DFT results

According to r2SCAN+rVV10, rhombohedral Na2SnGeI3Br3 (R3, #146) has a shear modulus of elasticity of 8 GPa and a Young modulus of 20 GPa. At the r²SCAN level, tetragonal AlB2 (I41/amd, #141) shows a formation enthalpy of 0.10 eV atom⁻¹. Experimentally, AlB2 (P6/mmm) has a formation enthalpy of -0.231 eV/atom (298 K). At the r2SCAN+rVV10 level, triclinic (PH2F2)(BF4) (P1, #1) shows an average volume per atom of 11.1 Å³/atom. At the r²SCAN level, monoclinic HgCd2ZnSb4(001) (P21, #4) shows a surface energy γ of 0.33 J m⁻².